- fluorinated monoclinic HfO2(-111), with 18.3 F per nm², surface Hf atom (bonded to 3 O and 4 F, and to O of the adsorbate; 2.2 Å below the adsorbate-free surface's top heavy atom) beside intact adsorbed O3, coverage 0.76 per nm²: r2SCAN+rVV10 (remark: the surface is metastable, as it has a lower form) d_min(Hf–O) 1.96 Å, Hf-O bond length (max) 2.26 Å, d_min(Hf–F) 2.04 Å, Hf-F bond length (max) 2.37 Å, hafnium–oxygen bond distance to the adsorbate 2.60 Å